Compound	Case	Functional	Remark	¹⁷O quadrupolar coupling constant C_Q [MHz]	Quadrupolar asymmetry
low-density amorphous InGaZnO4 (5.24 g/cm³)	O atom (bonded to 2 In and 2 Zn at 1.99 to 2.63 Å), non-defective cell, melt-quench realization 7	r2SCAN meta-GGA	such values missed their lab check; a learned potential made the glass	2.12	0.64